Calculated properties

Li3SbS4 [P-43m], +0.5% biaxial strain in the (001) plane by MACE-MPA-0 (machine-learned potential) → energy relative to the unstrained cell 0.147 meV/atom, mean in-plane stress, positive in tension 0.209 GPa
rhombohedral RbBrF2 [No. 166], (0001)-plane biaxial strain: -2.25% by DFT (PBEsol) → energy relative to the unstrained cell 1.538 meV/atom, mean in-plane stress, positive in tension -0.411 GPa
beta-BeO, uniaxial [110] strain of +2%, laterally clamped by DFT (PBEsol) → energy relative to the unstrained cell 3.281 meV/atom, uniaxial stress, positive in tension 7.294 GPa
hexagonal ordered W0.5Mo0.5S2 [No. 187], uniaxial strain ε = -2% along [11-20] by GFN1-xTB (tight binding) (remark: doubtful: it relaxed to a cell whose proportions differ from the given one's by over 8%) → energy relative to the unstrained cell 3.808 meV/atom, uniaxial stress, positive in tension -3.626 GPa
velikite (Cu2HgSnS4), uniaxial strain ε = +2% along [110] by DFT (PBEsol) → energy relative to the unstrained cell 1.907 meV/atom, uniaxial stress, positive in tension 1.478 GPa
triclinic KVOBr3Cl [No. 1], (001)-plane biaxial strain: +1.5% by r2SCAN meta-GGA → energy relative to the unstrained cell 0.471 meV/atom, mean in-plane stress, positive in tension 0.181 GPa
monoclinic YScAl2N4 [No. 12], (010)-plane biaxial strain: +2.4% by r2SCAN meta-GGA → energy relative to the unstrained cell 13.84 meV/atom, mean in-plane stress, positive in tension 8.265 GPa
monoclinic Ca6S5Se [No. 12], uniaxial strain ε = -2% along [100] by r2SCAN meta-GGA → energy relative to the unstrained cell 2.816 meV/atom, uniaxial stress, positive in tension -1.908 GPa